compound, symmetry, system, theory, density of states within about 0.2 eV of the Fermi level [states/eV per atom]
Cu2 Ge1 Hg1 S1 Se1 Te2, "Cm, monoclinic", at the lattice parameters of Cu2HgSiSTe2Se, PBEsol, 0.085
V3ZnCu, I4mm, -, HSE06, 0.440